First-principles data

We ran DD-PBE0 on HSE06 geometries on a Tc-for-Ga substitution in gallium phosphide (charge -1, spin 1/2, about C3v symmetry, nucleus: P with 4 Ga at 2.35 to 2.36 Å, 5.88 Å from the atom with the most spin, mean of 3 alike) (remark: the isotropic part lacks core polarization) and found that its isotropic ³¹P hyperfine coupling a is 56.1 MHz and its axial ³¹P hyperfine coupling b (A∥ = a + 2b) is 2.22 MHz.